Calculated properties

a mean-field microkinetic model on rev-vdW-DF2 (worse than guessing on published processes) run on Ir grown on Ir(100) by thermal ALD with alternating CpIr(CO)2 and H₂ pulses, doses: 10 Pa for 2 s then 100 Pa for 10 s, with 5 s purges (remark: this model missed its lab check; the precursor already loosens a ligand as it lands; the model has no sink for the precursor's carbon, so any that stays limits growth; self-limited growth) finished: net growth per cycle (GPC) of Ir at 300 °C = 1.6 atoms/nm², net growth per cycle (GPC) of Ir at 400 °C = 2.4 atoms/nm²
RPBE on rescaled r²SCAN geometries run on cubic Al₂Sc (Fd3̄m), free-standing [110] NW (diameter 0.8 nm), 15 atoms per repeat, as Al10Sc5 (remark: not checked against measurements) finished: E − E_bulk per atom at 0 K = 0.810 eV/atom, excess energy per unit nominal surface area at 0 K = 1.41 J m⁻²